DFT results

a shorted capacitor of wurtzite Al0.67Sc0.33N (0001) between Pt(111) electrodes, 8 cation planes thick, ordered alloy with zigzag chains of the rarer cation, fcc Pt strained to fit the film, single domain, with 1/3 O added for each outermost cation at its top interface, polarized away from the top interface, planes counted from the interface that the polarization points away from by r²SCAN+rVV10 (remark: not checked against measurements; an interface reacted) => Bader charge averaged over the cations in cation plane 1 2.24 e, Bader charge averaged over the cations in cation plane 2 2.23 e, Bader charge averaged over the cations in cation plane 3 2.22 e, Bader charge averaged over the cations in cation plane 4 2.23 e, Bader charge averaged over the cations in cation plane 5 2.23 e, Bader charge averaged over the cations in cation plane 6 2.23 e
(001)-oriented polar orthorhombic Hf0.5Zr0.5O2 (space group Pca2_1) between short-circuited (0001)-oriented hafnium electrodes, 8 cation planes thick, ordered alloy, hcp Hf strained to fit the film, abrupt single-domain model, polarization counted from cubic fluorite, polarized from bottom to top, with one O moved from the film's outermost layer into the electrode at the bottom interface, one per 79 Å², neutral cell, planes counted from the interface that the polarization points away from by r²SCAN+rVV10 (remark: not checked against measurements; the electrode is strained by up to 5.1%) => Bader charge averaged over the cations in cation plane 1 2.22 e, Bader charge averaged over the cations in cation plane 2 2.67 e, Bader charge averaged over the cations in cation plane 3 2.67 e, Bader charge averaged over the cations in cation plane 4 2.67 e, Bader charge averaged over the cations in cation plane 5 2.67 e, Bader charge averaged over the cations in cation plane 6 2.67 e
a shorted capacitor of polar (Pca21) Hf0.5Zr0.5O2 (111) between Rh(111) electrodes, 6 cation planes thick, ordered alloy, fcc Rh strained to fit the film, abrupt single-domain model, polarization counted from cubic fluorite, with 1 O removed for each outermost cation at its top interface, polarized toward the top interface, planes counted from the interface that the polarization points away from by r²SCAN+rVV10 (remark: not checked against measurements) => Bader charge averaged over the cations in cation plane 1 2.58 e, Bader charge averaged over the cations in cation plane 2 2.67 e, Bader charge averaged over the cations in cation plane 3 2.67 e, Bader charge averaged over the cations in cation plane 4 2.67 e, Bader charge averaged over the cations in cation plane 5 2.67 e, Bader charge averaged over the cations in cation plane 6 2.10 e
a shorted capacitor of polar (Pca21) Hf0.5Zr0.5O2 (001) between O-ended RuO2(100) electrodes, 8 cation planes thick, ordered alloy, rutile RuO2 strained to fit the film, abrupt single-domain model, polarization counted from cubic fluorite, with 1/2 O removed and 1/2 F added for each outermost cation at its top interface, polarized away from the top interface, planes counted from the interface that the polarization points away from by r²SCAN+rVV10 (remark: not checked against measurements) => Bader charge averaged over the cations in cation plane 1 2.67 e, Bader charge averaged over the cations in cation plane 2 2.67 e, Bader charge averaged over the cations in cation plane 3 2.67 e, Bader charge averaged over the cations in cation plane 4 2.67 e, Bader charge averaged over the cations in cation plane 5 2.67 e, Bader charge averaged over the cations in cation plane 6 2.67 e
a shorted capacitor of polar (Pca21) Hf0.5Zr0.5O2 (001) between Mo(110) electrodes, 8 cation planes thick, ordered alloy, bcc Mo strained to fit the film, abrupt single-domain model, polarization counted from cubic fluorite, with Mo in place of all the outermost cations and 1 O added for each outermost cation at its top interface, polarized toward the top interface, planes counted from the interface that the polarization points away from by r²SCAN+rVV10 (remark: not checked against measurements) => Bader charge averaged over the cations in cation plane 1 2.46 e, Bader charge averaged over the cations in cation plane 2 2.67 e, Bader charge averaged over the cations in cation plane 3 2.67 e, Bader charge averaged over the cations in cation plane 4 2.67 e, Bader charge averaged over the cations in cation plane 5 2.67 e, Bader charge averaged over the cations in cation plane 6 2.67 e
TiN/o-HfO2/TiN stack in short circuit ((001)-oriented Pca2_1 film, Ti-terminated (111) electrodes), 8 cation planes thick, rock-salt TiN strained to fit the film, abrupt single-domain model, polarization counted from cubic fluorite, with 1/2 O removed and 1/2 N added for each outermost cation at its top interface, polarized away from the top interface, planes counted from the interface that the polarization points away from by r²SCAN+rVV10 (remark: not checked against measurements) => Bader charge averaged over the cations in cation plane 1 2.28 e, Bader charge averaged over the cations in cation plane 2 2.65 e, Bader charge averaged over the cations in cation plane 3 2.66 e, Bader charge averaged over the cations in cation plane 4 2.66 e, Bader charge averaged over the cations in cation plane 5 2.66 e, Bader charge averaged over the cations in cation plane 6 2.66 e
capacitor at V = 0 (film: wurtzite Al0.67Sc0.33N (0001), both electrodes: TiN (111) with Ti termination), 8 cation planes thick, ordered alloy with zigzag chains of the rarer cation, rock-salt TiN strained to fit the film, abrupt single-domain model, with Pt in place of the metal of the electrode's first plane at its top interface, polarized toward the top interface, planes counted from the interface that the polarization points away from by r²SCAN+rVV10 (remark: not checked against measurements; the electrode is strained by up to 5.6%; an electrode reconstructed) => Bader charge averaged over the cations in cation plane 1 2.15 e, Bader charge averaged over the cations in cation plane 2 2.23 e, Bader charge averaged over the cations in cation plane 3 2.23 e, Bader charge averaged over the cations in cation plane 4 2.22 e, Bader charge averaged over the cations in cation plane 5 2.22 e, Bader charge averaged over the cations in cation plane 6 2.23 e
polar orthorhombic Hf0.5Zr0.5O2(111) thin film (space group Pca2_1) with platinum (111) top and bottom electrodes shorted together, 6 cation planes thick, ordered alloy, fcc Pt strained to fit the film, abrupt single-domain model, polarization counted from cubic fluorite, polarized from bottom to top, with one O vacancy just above cation plane 4 from the bottom (by its place in the cubic fluorite), on a site that is fourfold in the bulk, one per 45 Å², neutral cell, planes counted from the interface that the polarization points away from by r²SCAN+rVV10 (remark: not checked against measurements; an electrode reconstructed) => Bader charge averaged over the cations in cation plane 1 2.62 e, Bader charge averaged over the cations in cation plane 2 2.67 e, Bader charge averaged over the cations in cation plane 3 2.67 e, Bader charge averaged over the cations in cation plane 4 2.64 e, Bader charge averaged over the cations in cation plane 5 2.65 e, Bader charge averaged over the cations in cation plane 6 2.54 e
short-circuited metal-ferroelectric-metal capacitor with (001)-oriented Pca21 Hf0.5Zr0.5O2 and RuAl(110) electrodes, 8 cation planes thick, ordered alloy, CsCl-type RuAl strained to fit the film, abrupt single-domain model, polarization counted from cubic fluorite, with 1/2 O removed for each outermost cation at its top interface, polarized away from the top interface, planes counted from the interface that the polarization points away from by r²SCAN+rVV10 (remark: not checked against measurements) => Bader charge averaged over the cations in cation plane 1 2.36 e, Bader charge averaged over the cations in cation plane 2 2.67 e, Bader charge averaged over the cations in cation plane 3 2.67 e, Bader charge averaged over the cations in cation plane 4 2.67 e, Bader charge averaged over the cations in cation plane 5 2.67 e, Bader charge averaged over the cations in cation plane 6 2.67 e
shorted Hf0.5Zr0.5O2-based FeCAP (Pca21 phase, (001) orientation) with CoSi2(001) electrodes terminated by silicon, 8 cation planes thick, ordered alloy, fluorite-type CoSi2 strained to fit the film, abrupt single-domain model, polarization counted from cubic fluorite, with 1 O added for each outermost cation at its top interface, polarized toward the top interface, planes counted from the interface that the polarization points away from by r²SCAN+rVV10 (remark: not checked against measurements; the electrode is strained by up to 5.1%; an electrode reconstructed) => Bader charge averaged over the cations in cation plane 1 2.58 e, Bader charge averaged over the cations in cation plane 2 2.67 e, Bader charge averaged over the cations in cation plane 3 2.67 e, Bader charge averaged over the cations in cation plane 4 2.67 e, Bader charge averaged over the cations in cation plane 5 2.67 e, Bader charge averaged over the cations in cation plane 6 2.67 e
capacitor at V = 0 (film: wurtzite ZnO (0001), both electrodes: HfN (111) with N termination), 8 cation monolayers, rocksalt HfN epitaxially strained to the film, atomically sharp interfaces, monodomain, layers counted along P by r²SCAN+rVV10 (remark: not checked against measurements; an electrode reconstructed) => Bader charge averaged over the cations in cation plane 1 1.23 e, Bader charge averaged over the cations in cation plane 2 1.24 e, Bader charge averaged over the cations in cation plane 3 1.26 e, Bader charge averaged over the cations in cation plane 4 1.26 e, Bader charge averaged over the cations in cation plane 5 1.26 e, Bader charge averaged over the cations in cation plane 6 1.27 e
capacitor at V = 0 (film: wurtzite Zn0.67Mg0.33O (0001), both electrodes: HfN (111) with Hf termination), 8 cation planes, ordered alloy with zigzag chains of the minority cation, rock-salt HfN strained to the film, single domain, planes counted from the interface the polarization points away from by r²SCAN+rVV10 (remark: not checked against measurements; an interface reacted) => Bader charge averaged over the cations in cation plane 1 0.55 e, Bader charge averaged over the cations in cation plane 2 1.39 e, Bader charge averaged over the cations in cation plane 3 1.41 e, Bader charge averaged over the cations in cation plane 4 1.41 e, Bader charge averaged over the cations in cation plane 5 1.41 e, Bader charge averaged over the cations in cation plane 6 1.40 e
a shorted capacitor of polar (Pca21) HfO2 (001) between RhAl(110) electrodes, 8 cation planes thick, CsCl-type RhAl strained to fit the film, abrupt single-domain model, polarization counted from cubic fluorite, polarized from bottom to top, with one O moved from the film's outermost layer into the electrode at the bottom interface, one per 79 Å², neutral cell, planes counted from the interface that the polarization points away from by r²SCAN+rVV10 (remark: not checked against measurements; an electrode reconstructed) => Bader charge averaged over the cations in cation plane 1 2.47 e, Bader charge averaged over the cations in cation plane 2 2.65 e, Bader charge averaged over the cations in cation plane 3 2.65 e, Bader charge averaged over the cations in cation plane 4 2.65 e, Bader charge averaged over the cations in cation plane 5 2.65 e, Bader charge averaged over the cations in cation plane 6 2.66 e